First-principles data

r2SCAN+U predicts that BaTi11O20 [P-1] has a distance to the convex hull of 0.0 meV per atom and a density of 4.53 g/cc.
r²SCAN predicts that Au2Zn5 [C2/c] has an elastic constant C44 of 30.8 GPa, an elastic constant C55 of 25.4 GPa, an elastic constant C66 of 7.8 GPa, an elastic constant C15 of 14.0 GPa, an elastic constant C25 of -0.1 GPa and an elastic constant C35 of 3.7 GPa.
r2SCAN+rVV10 gives C20H6F10N2O2 [P-1] a mean Bader atomic volume of carbon of 8.8 Å^3, a mean Bader atomic volume of hydrogen of 5.3 Å^3, a mean Bader atomic volume of oxygen of 16.4 Å^3, a mean Bader atomic volume of nitrogen of 12.8 Å^3 and a mean Bader atomic volume of fluorine of 15.2 Å^3.
r2SCAN shifted to the HSE06 gap with spin–orbit coupling gives LiAgPb2F6 [R-3] a refractive index extrapolated to infinite wavelength of 1.79, a high-frequency dielectric constant ε_∞ of 3.19, a refractive index at 589 nm of 1.82, a zero-frequency electronic birefringence Δn(0) of 0.039, a Δn(589 nm) of 0.044 and an Abbe number (ν_d) of 35.
r²SCAN predicts that Y2PtAs2 [P63mc] has a shear modulus of elasticity of 44.6 GPa, a modulus of elasticity of 116 GPa, a negative ratio of transverse to axial strain of 0.31, a density of 7.82 g/cc, a modulus of hydrostatic compression of 95.8 GPa and a universal anisotropy index A^U of 0.26.
r²SCAN predicts that MgCrAu6 [P4/mmm] has a closest Au–Au contact distance of 2.89 Å, a nearest-neighbour Cr–Au distance of 2.89 Å and a nearest-neighbour Mg–Au distance of 2.89 Å.
r2SCAN+rVV10 predicts that (HNO3)(XeF2) [Pnma] has an elastic constant C11 of 32.6 GPa, an elastic constant C12 of 9.3 GPa, an elastic constant C13 of 7.2 GPa, an elastic constant C22 of 28.6 GPa, an elastic constant C23 of 6.9 GPa and an elastic constant C33 of 32.8 GPa.
r²SCAN predicts that SrZnIn2 [Cmcm] has a lightness (L*) of 83, an a* (CIELAB colour) of 0.00, a b* of -2 and a metric chroma C*_ab of 2.
r²SCAN predicts that Fe2Pt [Immm] has a logarithmic volume derivative of the magnetic moment of 0.39 and a modulus of hydrostatic compression of 197 GPa.
r²SCAN predicts that HfTiSi2O8 [I-4m2] has an effective mass of holes in the a–b plane of 1.7 m0 and a c-axis hole effective mass of 5.8 m0.
r²SCAN predicts that Na2Ca3Si6O16 [P-1] has a formation energy of -3.06 eV/atom. When it is measured, the formation enthalpy is -8363.8 kJ/mol (298 K).
r2SCAN+rVV10 gives K3Cu3Nb2S8 [C2/c] a distance to the convex hull of 0.0 meV per atom, a cohesive energy of 4.44 eV/atom and a density of 3.20 g/cc.
r²SCAN predicts that CaPdF6 [R-3] has a conduction-band effective mass parallel to the ab plane of 7.2 m0 and an electron effective mass along c of 7.2 m0.
r²SCAN predicts that RuRh9Pt2 [P4/mmm] has an ε_2^inter(0.5 eV) of 192, an ε_2^inter(0.75 eV) of 91, an ε_2^inter(1 eV) of 65, an ε_2^inter(1.25 eV) of 53, an ε_2^inter(1.5 eV) of 46 and an ε_2^inter(2 eV) of 30.
r²SCAN gives Ce3Ni2Sn7 [Cmmm] a zz component of the Ni electric-field-gradient tensor in its principal axis system of -1.46 ×10²¹ V/m², an EFG asymmetry (Ni) of 0.23, an unsigned quadrupole coupling constant (QCC) of Ni of 5.73 MHz and a highest zero-field quadrupole resonance frequency of the Ni nuclei of 2.89 MHz.
r2SCAN+rVV10 predicts that Zn2RuCl8 [P-1] has a total magnetic moment per atom of 0.00 μ_B/atom.
r2SCAN+rVV10 gives Fr2Au2P2Se6 [C2/m] a formation energy of -0.57 eV/atom.
r²SCAN predicts that Sc2CoPt [P4/mmm] has a site-resolved magnetic moment (Sc) of -0.18 Bohr magnetons, a site-resolved magnetic moment (Co) of 1.50 Bohr magnetons and a site-resolved magnetic moment (Pt) of 0.08 Bohr magnetons.
r²SCAN gives Ni4Ga3Si [R3] (remark: metallic, and in good metals electrons carry most of the heat) a ratio of bulk to shear moduli (K/G) of 2.13, a speed of sound (longitudinal) of 5.86 km s⁻¹, a transverse sound velocity of 3.15 km s⁻¹, a Debye-averaged speed of sound of 3.51 km s⁻¹, a Debye temperature of 458 K and a minimum lattice thermal conductivity of 1.3 W/mK.
r²SCAN gives c-boron monoarsenide a band gap pressure coefficient of -7.1 meV/GPa, a computed band gap volume deformation potential of 1.00 eV, a computed direct-gap volume deformation potential a_V of -1.13 eV and a modulus of hydrostatic compression of 141 GPa. Experimentally, BAs (F-43m) has a bulk modulus of 148 GPa (cubic).
r2SCAN+rVV10 gives C8H14Cl2N2O2Pd [P-1] a V/N of 9.8 Å^3/atom.
r2SCAN+U gives Tl3Zn2NiF9 [P-3m1] a nearest-neighbour Ni–F distance of 2.04 Å, a nearest-neighbour Zn–F distance of 2.06 Å and a nearest-neighbour Tl–F distance of 2.90 Å.
r2SCAN+rVV10 gives Ag3Bi2SnTe6 [C2/m] an average partial charge on silver by Bader partitioning of 0.22 e, an average partial charge on bismuth by Bader partitioning of 0.74 e, an average partial charge on tin by Bader partitioning of 0.73 e and an average partial charge on tellurium by Bader partitioning of -0.48 e.
r²SCAN predicts that Ca2Pd4InSb3 [P-4m2] has a computed E_g of 0.00 eV.